Computed values

| formula | symmetry | case | method | remark | result |
|---|---|---|---|---|---|
| polar orthorhombic (Pca21) Hf0.5Zr0.5O2 with Ge on 6.25% of the cation sites and Ce on 6.25% of the cation sites | - | stress-free, one quasi-random Hf14Zr14Ge2Ce2O64 cell, uniform polarization reversal with the polar and spacer layers swapping roles | HSE06 on r2SCAN+rVV10 geometries | the band's highest image may be no saddle; another path to the same state is lower | computed band gap (at the transition state) 4.0 eV |
| Ni2Al3 | P-3m1 | Mn in solid solution, Δμi ≤ 0 and vacancy E_f ≥ 0 as the only bounds on the rich limits, no limits from other compounds | optB86b-vdW on r2SCAN geometries | the same calculation in r2SCAN missed its lab check; this route is in doubt | Q (V_Ni mechanism, equilibrium, Ni-rich, from the most stable site) 5.52 eV; activation energy for Al-vacancy-mediated diffusion at equilibrium under Ni-rich conditions, referenced to the most stable site 2.59 eV; activation energy for Ni-vacancy-mediated diffusion at equilibrium under Al-rich conditions, referenced to the most stable site 2.64 eV; Q (V_Al mechanism, equilibrium, Al-rich, from the most stable site) 4.85 eV |
| Ni(iPr-amd)2* → Ni(CH3CH(CH3)NC(CH3)NC(CH3)CH3)(iPr-amd)* + H* on Al/Ni-terminated NiAl(110) in the presence of 2.4 preadsorbed CH3 per nm² | - | 1.64 nm² cell, iPr-amd: N,N'-diisopropylacetamidinate | harmonic transition-state theory on r2SCAN+rVV10//rev-vdW-DF2 | the same calculation in rev-vdW-DF2 missed its lab check on clean surfaces' barriers; the barrier may be far too high, as the path may not begin at the reactant's lowest pose; the surface itself rearranges; any barrier to entering the layer is left out; may be too fast, as any rise to the separated fragments isn't counted | log₁₀ of the reaction probability per gas-surface collision at 300 °C, without blocking by the layer 0.0 |
| the reaction MoCp(CO)2(NO)(g) + 4 H2(g) → Mo(s) + HCN(g) + 3 CO(g) + 3 CH4(g) | - | - | optB88-vdW//rev-vdW-DF2 | this method missed its lab check, putting depositions too far uphill | ΔE_rxn (electronic) -0.43 eV; Gibbs reaction energy at 200 °C, all gases at 1 bar each -1.88 eV; Gibbs reaction energy at 300 °C, all gases at 1 bar each -2.25 eV; Gibbs reaction energy at 400 °C, all gases at 1 bar each -2.61 eV |
| hydroxylated (0001) surface of α-Al2O3 with a bridging OH density of 15.3 nm⁻² | - | C atom (in a molecule with no bond to the surface; bonded to 3 H and N; one of 4 alike) of intact adsorbed SiMe2(NMe2)2, θ = 0.73 nm⁻² | r2SCAN on r2SCAN+rVV10 geometries | - | ground-state Bader charge of C 0.32 e; atoms-in-molecules (AIM) charge on C with the core vacancy present and its charge counted -0.77 e; Bader electron gain ΔN of the adsorbate in response to core ionization (overestimates the transferred charge) 0.07; initial-state C 1s CLS range over like atoms (max − min) 0.25 eV |
| an extra F atom in amorphous TaC | - | mean over cells, at the most stable site | r2SCAN | a most stable site has a host atom moved to another place, and a lower one may have been missed; a learned potential made the glass | d_min(F–host) 2.13 Å; F coordination number 3 |
| an O vacancy with added H near the interface of amorphous ZrO2 on amorphous SiO2 | - | 0.3 Å into the amorphous ZrO2 from interface 1 | HSE06 | one site in one model; a metastable level; the glass itself may hold the carrier; this method missed its lab check | E(+1/0) − EV, with EV of amorphous ZrO2 4.57 eV |
| a Si vacancy near the interface of SiO2 on Si(111) | - | 7.8 Å into the Si from interface 2, at a site bonded to 4 Si | r2SCAN | one site in one model; one charge is only metastable; a nearby site is lower; a lower state of another sort isn't counted; the same calculation in HSE06 missed its lab check | (+1/0) charge transition level above the Si VBM -0.11 eV |
| bare RuAl(110) surface | - | ordered monolayer of the sulfonic acid C10H5F17O3S (R-SO3H → RSO3* + ½ H2, R = 1H,1H,2H,2H-perfluorodecyl) | r2SCAN+rVV10 on rev-vdW-DF2 geometries | this kind of calculation missed its lab check; r2SCAN+rVV10's magnetism here may be an artefact | coverage Γ of lowest E per molecule (tested at 2.28, 2.66 and 3.19) 3.19 molecules/nm² |
| the reaction Si3H8* → SiH3SiH2SiH2* + H* on Si-terminated CoSi2(111) precovered with 1.3 iPr-amd per nm² | - | 1.49 nm² cell, iPr-amd: N,N'-diisopropylacetamidinate | r2SCAN+rVV10//rev-vdW-DF2 | the same calculation in rev-vdW-DF2 missed its lab check on clean surfaces' barriers; the clean surface's cell may differ in width; the clean surface's value is doubtful | transition-state destabilization relative to the clean surface, both energies referenced to the gas (positive = less stable) 0.26 eV |
| a-SiO2 with 4.1 surface OH sites per nm² | - | band of the Si-O stretch of OH bonded to Si (mixed with the bend of OH bonded to Si; motion of the slab's own bonds; the higher in wavenumber of 2 such; one mode per cell) at the reacting site before the step O-H* + SiMe2(NMe2)2 → O-SiMe(NMe2)2* + CH4, 1.5 nm² surface cell | PBEsol | such values missed their lab check in r2SCAN+rVV10; one small patch, and a learned potential made the glass | wave number (harmonic) 1057 1/cm |
| reaction Ru(cymene)(tmm)* → Ru(cyclo[C(CH(CH3)2)CHCHC(CH2)CHCH])(tmm)* + H* on Ru(0001) precovered with 7.5 CO per nm² | - | 1.59 nm² cell, cymene: p-cymene, tmm: trimethylenemethane | r2SCAN+rVV10//rev-vdW-DF2 | the same calculation in rev-vdW-DF2 missed its lab check on clean surfaces' barriers; any barrier to entering the layer is left out | Ea,app (from the gas-phase reactant) -1.73 eV |